Calculated properties

Within rev-vdW-DF2, the reaction Rh(EtCp)(CO)2* → Rh(cyclo[C(CHCH3)CHCHCHCH])(CO)2* + H* on Rh(111) precovered with 1.3 (EtCp) per nm² (1.57 nm² cell) (remark: this method missed its lab check on clean surfaces' barriers; the clean surface's value is doubtful) is found to have an energy of the transition state less that on the clean surface, both relative to the gas of -0.02 eV.
Within r2SCAN on r2SCAN+rVV10 geometries, intact adsorbed Hf(NMe2)4 on clean Pd(111) (coverage 0.95 per nm²) is found to have a work function with the adsorbate of 3.80 eV.
An interstitial Sn atom in Pd<sub>2</sub>Si (P-62m, #189) was studied in PBEsol on r2SCAN geometries (remark: not checked against measurements; a lower, disordered structure isn't counted), where its solution energy (against bulk Sn) equals 0.74 eV.
The band of the O-H stretch of OH bonded to Hf (3 modes per cell) at the reacting site before the step O-H* + O-Hf(OH)3* → (O)2Hf(OH)2* + H2O (earlier: HfCl4 binds at O-H and loses Cl as HCl, then H2O replaces the grafted group's Cl with OH, releasing HCl (three times)) on hydroxyl-terminated α-Al<sub>2</sub>O<sub>3</sub>(0001) (15.3 μ-OH/nm²) (1.4 nm² cell) was studied in rev-vdW-DF2, where its mean length of the stretching bonds equals 0.969 Å.
S diffusion into the Si-terminated NbSi<sub>2</sub>(10-12) surface (1.0 S atoms/nm², from its most stable site on the surface to that up to 2.15 Å deep) was studied in rev-vdW-DF2 (remark: not checked against measurements; a lower route may have been missed; the saddle leads to a state with a displaced host atom), where its overall barrier (without zero-point energy) equals 5.21 eV.
Within HSE06 on r2SCAN geometries, a Zn atom (bonded to 4 O; 3.75 Å from the defect) at an O vacancy (charge 0; the missing O was bonded to 1 In and 2 Ga; nearest metals In at 1.4 Å, Ga at 1.8 Å, Ga at 2.3 Å, In at 3.5 Å and In at 3.5 Å) in amorphous In-Ga-Zn oxide (In:Ga:Zn = 3:1:1) (remark: such values missed their lab check; a learned potential made the glass; it may ionize in a larger cell) is found to have a quadrupole coupling C_Q of ⁶⁷Zn of 20.8 MHz.
Within DFT (LDA), a parallel bilayer of H-WTe2 on GaS sliding from AbbA BcB to AbbA CaC stacking (sites lettered from the bottom, anions in capitals, strained to a common lattice) (remark: not checked against measurements) is found to have a peak interlayer shear stress (out of AbbA CaC stacking) of 572 MPa.
Within r2SCAN molecular dynamics, one impact of a neutral 25 eV Ar atom on Ge(100)-(2×1) with Cl-saturated dimers (1 Cl on each dimer Ge) (incident along the normal, aimed at a point 0.1 Å from the highest atom, which is Cl, on a line that passes 0.10 Å from Cl 2.0 Å above the top and 0.69 Å from Ge at the top, slab at 0 K) (remark: not checked against measurements; not converged with the k-mesh; one trajectory, not a mean) is found to have a number of the slab's bonds left broken (between the atoms that remain, after relaxing) of 6 and a number of new bonds in the slab (between the atoms that remain, after relaxing) of 5.
An O atom (bonded to 1 In and 2 Ga; 2.65 Å from the defect) (the higher in coupling of 2 such) at interstitial H (charge -1; as H on metal; nearest metals Ga at 1.6 Å, In at 2.0 Å, In at 3.3 Å, Ga at 3.4 Å and Ga at 3.5 Å) in a-In-Ga-O (cation ratio In:Ga = 1:5) was studied in HSE06 on r2SCAN geometries (remark: such values missed their lab check; a learned potential made the glass; usually not the lowest form at this charge), where its quadrupole coupling C_Q of ¹⁷O equals -3.58 MHz.
Within ωB97M-V//r2SCAN+rVV10, the ligand transfer F* + AlCl(CH3)2 → CH3* + AlFCl(CH3), which hands CH3 to a top Sc atom (originally bonded to 5 F; already with 1 CH3 in place of as many F) on ScF<sub>3</sub>(100) at its fivefold site (1.62 nm² cell) (remark: not checked against measurements; other bonds change too) is found to have a reaction energy (from the separated reactants to the adsorbed products, before desorption) of -0.40 eV.
Within r2SCAN on HSE06 geometries, Mn substituting for Ga neighboring S substituting for N in wurtzite GaN (charge +1, spin 2, about Cs symmetry, nucleus: Ga with 4 N at 1.92 to 1.97 Å, 2.87 Å from the atom with the most spin, mean of 2 alike) (remark: the isotropic part lacks core polarization; in a test radical the isotropic part was over 25% off the all-electron value) is found to have an isotropic ⁶⁹Ga hyperfine coupling a of 14.0 MHz and an axial ⁶⁹Ga hyperfine coupling b (A∥ = a + 2b) of 1.07 MHz.
Ir substituting for Ge in argutite (GeO<sub>2</sub>) (charge +1, spin 1, about D2h symmetry, nucleus: O with 2 Ge at 1.91 Å and 1 Ir at 1.92 Å, 1.92 Å from the atom with the most spin, mean of 2 alike) was studied in r2SCAN on HSE06 geometries, where its quadrupole coupling eQVzz/h of ¹⁷O equals 6.77 MHz and its net spin on the atom (in its Voronoi cell) equals 0.133 electrons.
Within DFT (r2SCAN), Sb substituting for Ni in amorphous Ni<sub>50</sub>Zr<sub>50</sub> (mean over sites) (remark: a learned potential made the glass) is found to have a Bader charge of Sb of -1.48 e, a Bader volume of Sb of 27.5 Å³, a magnetic moment of Sb of 0 μB and a distance from Sb to its nearest atom of 2.58 Å.
Mg substituting for Si neighboring an interstitial Li atom in alpha-quartz SiO<sub>2</sub> (charge 0, spin 1/2, about C1 symmetry) was studied in PBEsol on HSE06 geometries, where its net spin on all the Li atoms equals 0.00 electrons, its net spin on all the Mg atoms equals 0.00 electrons, its net spin on all the O atoms equals 1.01 electrons and its net spin on all the Si atoms equals -0.01 electrons.
A Zn atom (bonded to 4 O; 3.08 Å from the defect) at interstitial H (charge -1; as H on metal; nearest metals Zn at 1.7 Å, Ga at 1.7 Å, Zn at 2.5 Å, Zn at 2.9 Å and Zn at 3.1 Å) in amorphous In-Ga-Zn oxide (In:Ga:Zn = 1:3:6) was studied in LAK on r2SCAN geometries (remark: such values missed their lab check; a learned potential made the glass; usually not the lowest form at this charge), where its quadrupole coupling C_Q of ⁶⁷Zn equals -7.2 MHz.
Within r2SCAN+rVV10, monoclinic (P21/c) HfO2 with Be on 3.12% of the cation sites and compensating vacancies on 1.56% of the O sites (clamped to the polar phase's (111) plane at -2% biaxial strain, in its own lowest orientation, one quasi-random Hf31BeO63 cell) (remark: the monoclinic phase is strongly distorted) is found to have an effective coordination number of Be of 3.0, a mean bond length of Be of 1.575 Å, an effective coordination number of Hf of 6.4, a mean bond length of Hf of 2.110 Å, an effective coordination number of O of 3.2 and a mean bond length of O of 2.087 Å.
gaseous GaCl2(StBu) (name: (tert-butanethiolato)dichlorogallium) was studied in binary-encounter-Bethe (BEB) theory on G0W0 levels//ωB97X-D3(BJ) (remark: this method missed its lab check), where its peak total electron-impact ionization cross section equals 24.4 Å².
Within RPBE on rescaled r2SCAN geometries, a self-supporting film (orientation (010), thickness 0.64 nm) of Cu<sub>3</sub>Al (Pmmn, #59) (with the a axis shorter than b, 5 atomic layers, both faces Al/Cu-terminated, 300 K, current along [100]) (remark: not checked against measurements) is found to have a ballistic conductance per width (Fermi level shifted by -0.2 eV) of 8.97 G₀/nm, a ballistic conductance per width (Fermi level shifted by -0.1 eV) of 9.47 G₀/nm, a ballistic conductance per width (Fermi level shifted by +0.1 eV) of 8.69 G₀/nm and a ballistic conductance per width (Fermi level shifted by +0.2 eV) of 8.13 G₀/nm.
Within DFT (r2SCAN), amorphous BN (sp²-bonded) containing one interstitial Ge atom (charge 0, mean over cells' lowest sites) (remark: the glass is a bond-switching model; the guest binds to a flaw of the glass in some cells) is found to have a Bader charge of Ge of 0.83 e and a net spin moment of 0.0 μB.
An O atom (neighbours Ga at 1.82 Å (which has 4 O), Zn at 1.90 Å (4 O), Zn at 1.92 Å (4 O); 2.69 Å from the defect) at an O vacancy holding two H (charge +1; as two H on metals; the missing O was bonded to 2 Ga and 1 Zn; nearest metals Ga at 1.8 Å, Ga at 2.2 Å, Zn at 2.3 Å, Ga at 2.9 Å and Ga at 3.2 Å) in a-Ga-Zn-O (cation ratio Ga:Zn = 5:1) was studied in LAK on r2SCAN geometries (remark: a learned potential made the glass; the structure isn't a minimum in HSE06; this form is never the stable one in HSE06), where its net s spin on the atom (in its PAW sphere) equals 0.003 electrons and its net p spin on the atom (in its PAW sphere) equals 0.057 electrons.
Within HSE06 on r2SCAN geometries, an extra Mg atom in amorphous Zn2SiO4 (mean over cells' lowest sites) (remark: not checked against measurements; a learned potential made the glass; charge or spin leaves the guest in some cells; a charge between them is left out, as it didn't stay on the guest) is found to have a transition level above valence band (+2/0) of 3.36 eV.
A C atom (bonded to 3 Si at 1.80 to 1.82 Å; 1.9 Å from the defect's centre; 3.4 Å into the 4H-SiC from the interface at the C face (000-1) of 4H-SiC) at interstitial H (charge -1; 2.1 Å into the 4H-SiC from the interface at the C face (000-1) of 4H-SiC) in a stack of nitrided SiO<sub>2</sub> on the (0001) and (000-1) faces of 4H-SiC was studied in HSE06 ΔSCF (remark: atoms' shifts narrowly missed their lab check; one small model of the interface), where its core-level C 1s binding-energy shift (relative to the mean line inside the 4H-SiC without the defect) equals -1.85 eV.
Within LAK on r2SCAN geometries, a Zn atom (neighbours O at 1.89, 2.02, 2.03 and 2.05 Å; nearest metal In at 2.77 Å; 1.33 Å from the defect) at an O vacancy (charge +2; the missing O was bonded to 3 In and 1 Zn; nearest metals Zn at 1.3 Å, In at 2.3 Å, In at 2.4 Å, In at 2.9 Å and Zn at 3.2 Å) in amorphous In-Zn oxide (In:Zn = 5:1) (remark: such values missed their lab check; a learned potential made the glass; includes a lasting rearrangement of the glass) is found to have a quadrupole coupling C_Q of ⁶⁷Zn of -24.5 MHz and a field-gradient asymmetry η of 0.33.
Ta substituting for In in InAl<sub>3</sub>As<sub>4</sub> (P-43m, #215) (an ordered alloy) was studied in DFT (r2SCAN), where its distance from the Ta atom to its nearest neighbour, As (charge +2) equals 2.50 Å, its displacement of the Ta atom from the lattice site (charge +2) equals 0.01 Å, its distance from the Ta atom to its nearest neighbour, As (charge +1) equals 2.53 Å, its displacement of the Ta atom from the lattice site (charge +1) equals 0.01 Å, its distance from the Ta atom to its nearest neighbour, As (charge 0) equals 2.56 Å and its displacement of the Ta atom from the lattice site (charge 0) equals 0.00 Å.